{"compound": "Pt2STe", "system": "neutral S vacancy in a sheet, 36-atom cell, from the pure elements", "method": "LDA", "defect formation energy [eV]": 2.09}
{"compound": "Ge2CO2", "space_group": "I-4m2", "system": "neutral O vacancy, 25-atom cell", "method": "HSE06@PBE", "calculated widest gap near the Fermi level [eV]": 1.982, "calculated gap between filled and empty levels [eV]": 1.982}
{"compound": "MoSTe", "system": "freestanding sheet", "method": "PBE", "remark": "doubtful", "ionization energy [eV]": 5.84}
{"compound": "Na₂Ti₂Sb₂O", "space_group": "I4/mmm", "method": "PBE", "remark": "doubtful: the average over energy may be far from the value at the Fermi level itself, and can even change the other way", "density of states within about 0.4 eV of the Fermi level [states/eV per atom]": 0.474}
{"compound": "InSbTe3", "space_group": "R3m", "system": "sheet, 3 layers", "method": "optB88-vdW", "remark": "doubtful", "work function [eV]": 4.67}
{"compound": "Ca₂CuO₂Br₂", "system": "Te_Br in a sheet, 1-in-8 replacement", "method": "optB88-vdW", "remark": "doubtful: it includes the strain energy of another functional's geometry", "substitution energy [eV]": 2.86}
{"compound": "MgBrI", "space_group": "P3m1", "system": "sheet, 3 layers", "method": "PBE+D3(BJ)", "remark": "doubtful", "ionization energy [eV]": 6.20}
{"compound": "rocksalt HfN", "system": "C_N, 1-in-16 replacement", "method": "PBE", "lattice constant a [Å]": 4.555, "mean distance from the doped site to its 6 nearest neighbours [Å]": 2.256, "change in volume per atom [%]": 0.450}
{"compound": "Ru3Co", "space_group": "C2/m", "system": "(001) surface, 4.6 Å film", "method": "MACE-MPA-0 (machine-learned potential)", "surface energy [J/m2]": 2.43}
{"compound": "ordered In₀.₅Ga₀.₅Se", "space_group": "R3m", "method": "PBE+D3(BJ)", "calculated widest gap near the Fermi level [eV]": 0.374, "calculated gap between filled and empty levels [eV]": 0.374}
{"compound": "IrCoCdSi", "space_group": "P4mm", "system": "(110) face, 8.0 Å thick film", "method": "PBEsol", "mean distance to the nearest neighbour [Å]": 2.443, "distance between the film's outermost nuclei [Å]": 6.400, "shortest distance between two atoms [Å]": 2.252}
{"compound": "HfNb2TiSi4", "space_group": "R3m", "method": "LAK", "density of states within about 0.4 eV of the Fermi level [states/eV per atom]": 0.489}
{"compound": "ordered TiSi₀.₅Ge₀.₅", "space_group": "C2/m", "system": "(010) face, 5.4 Å thick film", "method": "revPBE", "work function [eV]": 3.93}
{"compound": "Li₃PS₂Se₂", "space_group": "Fmm2", "method": "PET-OMAD-S (machine-learned potential)", "remark": "without LO-TO splitting", "top optical phonon [cm-1]": 514}
{"compound": "Ta₂MoCo₉", "space_group": "R3̄m", "method": "PBEsol", "density of states within about 0.4 eV of the Fermi level [states/eV per atom]": 0.981}
{"compound": "cubic ZrC", "system": "(001) face, 7.0 Å thick film", "method": "PBEsol", "surface energy [J/m2]": 1.84, "expt.": "ZrC (Fm-3m): mean surface energy = 0.9 J/m²"}
{"compound": "ordered Mg₀.₅Zn₀.₅O", "space_group": "P3m1", "system": "Va_Zn×, -4.5% biaxial (0001) strain, 36-atom supercell, elemental reference states", "method": "PBEsol", "defect formation energy [eV]": 5.82}
{"compound": "CdZn", "space_group": "Pm-3m", "method": "PBEsol", "lattice constant a [Å]": 3.298, "density [g/cm³]": 8.234, "mean distance to the nearest neighbour [Å]": 2.856, "mean distance from Cd to its 8 nearest neighbours [Å]": 2.856}
{"compound": "ordered Hf₀.₅Zr₀.₅O₂", "space_group": "I4₁/a", "system": "(110) face, 3.6 Å thick film", "method": "PBEsol", "surface energy [J/m2]": 0.99}
{"compound": "IrCo₆", "space_group": "C2/m", "system": "(100) face, 12.4 Å thick film", "method": "PBE", "calculated band gap [eV]": 0.00}
{"compound": "Li₂RuSb₂", "space_group": "Cmcm", "system": "(010) face, 21.0 Å thick film", "method": "PET-OMAD-S (machine-learned potential)", "surface energy [J/m2]": 0.19}
{"compound": "NaSn₅", "space_group": "P4̄2₁m", "system": "W_Na, 1-in-4 replacement", "method": "r²SCAN", "mean distance from the doped site to its 12 nearest neighbours [Å]": 3.622, "change in volume per atom [%]": -1.371}
{"compound": "CuAl2-type Zr₂Rh", "system": "(101) face, 8.4 Å thick film", "method": "r²SCAN", "surface energy [J/m2]": 1.82}
{"compound": "FeSi-type RhGe", "system": "As_Ge, 1-in-16 replacement", "method": "rev-vdW-DF2", "remark": "doubtful: it includes the strain energy of another functional's geometry", "substitution energy [eV]": 0.61}
{"compound": "WMoS2Se2", "space_group": "R3m", "system": "Sb substituting for S (next to 3 W), 1 in 8", "method": "r2SCAN+D3(BJ)", "lattice constant a [Å]": 3.263, "lattice constant c [Å]": 37.84, "mean distance from the doped site to its 3 nearest neighbours [Å]": 2.715, "change in volume per atom [%]": 1.128}
{"compound": "chalcopyrite MgSiN₂", "system": "(110) face, 8.2 Å thick film", "method": "HSE06@PBE", "ionization energy [eV]": 6.24}
{"compound": "ordered MoSe₀.₂₅Te₁.₇₅", "space_group": "P3m1", "method": "PBEsol", "calculated widest gap near the Fermi level [eV]": 0.451, "calculated gap between filled and empty levels [eV]": 0.451}
{"compound": "ScTaC2", "space_group": "R-3m", "system": "neutral N interstitial, 28-atom cell", "method": "PBEsol", "largest shift of a host atom [Å]": 0.185}
{"compound": "TiGeO₄", "space_group": "P4̄2₁m", "system": "Va_O× (next to 2 Ge and 1 Ti), 24-atom host supercell, chemical potentials taken from the elemental phases", "method": "PBE", "defect formation energy [eV]": 3.93}
{"compound": "ordered Zr₁.₅Ti₀.₅N", "space_group": "Amm2", "system": "(010) face, 15.4 Å thick film", "method": "PET-MAD-S 1.6 (machine-learned potential)", "surface energy [J/m2]": 2.30}
{"compound": "PdSe₂", "space_group": "Pbca", "system": "Pd_Se×, 24 atoms per supercell", "method": "optB88-vdW", "density of states within about 0.4 eV of the Fermi level [states/eV per atom]": 0.576}
{"compound": "ordered Zr₀.₅Ti₀.₅N", "space_group": "R3̄m", "system": "Va_N×, 28-atom host supercell, chemical potentials taken from the elemental phases", "method": "LAK", "remark": "doubtful: it includes the strain energy of another functional's geometry", "defect formation energy [eV]": 3.10}